First-principles data

Niobium on the aluminum site (NbAl) in CuAl$_2$ (I4/mcm) was studied in PBEsol on r2SCAN geometries (remark: not checked against measurements), where its defect formation energy of dissolved Nb, chemical potentials fixed by bulk Nb and bulk Al equals 0.32 eV.
Manganese on a lattice site (MnZr) in Zr (P6$_3$/mmc) was studied in PBEsol on r2SCAN geometries (remark: not checked against measurements), where its Mn defect formation energy (reference: elemental bulk Mn) equals 0.83 eV.
N bound to the Mo vacancy in Mo$_3$Si (Pm-3n) (N coordination: 1 Si + 3 Mo, vacancy E$_f$ included, N ref.: NH$_3$ with H$_2$ evolved, Mo ref.: pure element) was studied in r2SCAN+rVV10 on rescaled r2SCAN geometries (remark: not checked against measurements), where its E$_{sol}$ (no ZPE) equals 3.78 eV and its ΔE$_{sol}$ (with r2SCAN ZPE correction) equals 3.34 eV.
Ruthenium on the aluminum site (RuAl) in AuAl$_2$ (Fm-3m) was studied in DFT (r2SCAN) (remark: not checked against measurements), where its defect formation energy of dissolved Ru, chemical potentials fixed by bulk Ru and bulk Al equals 2.20 eV.
Interstitial Zn in MoP (P-6m2) was studied in DFT (r2SCAN) (remark: not checked against measurements), where its Zn defect formation energy (reference: elemental bulk Zn) equals 4.48 eV.
Within RPBE on r2SCAN geometries, an interstitial antimony atom (Sb$_{i}$) in HfN (Fm-3m) (remark: not checked against measurements; it pushes an atom of N off its site) is found to have a Sb defect formation energy (reference: elemental bulk Sb) of 11.87 eV.
Within optB86b-vdW on r2SCAN geometries, osmium on the zirconium site (OsZr) in ZrN (Fm-3m) (chemical potentials bounded by the elemental phases or spontaneous vacancy formation, competing compounds not considered) (remark: not checked against measurements) is found to have a heat of solution of bulk osmium at the Zr-rich limit of 5.64 eV and a heat of solution of bulk osmium at the N-rich limit of 2.82 eV.
amorphous W$_{64}$B$_{20}$N$_{16}$ with one added P atom (geometry-optimized from the largest cavities, site average) was studied in DFT (r2SCAN) (remark: not checked against measurements; a learned potential made the glass), where its formation energy in the P-rich limit (bulk P reference) equals -0.10 eV.
Ga on Os's site in Os (P63/mmc) was studied in PBEsol on r2SCAN geometries (remark: not checked against measurements), where its Ga defect formation energy (reference: elemental bulk Ga) equals 0.85 eV.
Within RPBE on r2SCAN geometries, germanium on the titanium site (GeTi) in TiB$_2$ (P6/mmm) (remark: not checked against measurements; may not be converged with the cell's size) is found to have a defect formation energy of dissolved Ge, chemical potentials fixed by bulk Ge and bulk Ti of 6.90 eV.
Cadmium on the nickel site (CdNi) in NiAl (Pm-3m) was studied in optB86b-vdW on r2SCAN geometries (remark: not checked against measurements), where its defect formation energy of dissolved Cd, chemical potentials fixed by bulk Cd and bulk Ni equals 2.65 eV.
Within RPBE on r2SCAN geometries, amorphous Pd$_{80}$Si$_{20}$ with one added Pt atom (geometry-optimized from the largest cavities, site average) (remark: not checked against measurements; a learned potential made the glass) is found to have a formation energy in the Pt-rich limit (bulk Pt reference) of 0.42 eV.